Computed values

Task: estimate the r2SCAN+rVV10 result for 2D PbGeTe₂ (SnS prototype), top Ge+Te, bottom Pb+Te (uniform P reversal with clamped lattice, s the all-atom path length) (remark: not checked against measurements).
Answer: polar metal displacement u_armchair at s = 0.13 Å 0.27 angstrom, polar metal displacement u_armchair at s = 0.25 Å 0.20 angstrom, polar metal displacement u_armchair at s = 0.38 Å 0.11 angstrom, polar metal displacement u_armchair at s = 0.51 Å 0.00 angstrom, polar metal displacement u_armchair at s = 0.61 Å -0.08 angstrom and polar metal displacement u_armchair at s = 0.7 Å -0.15 angstrom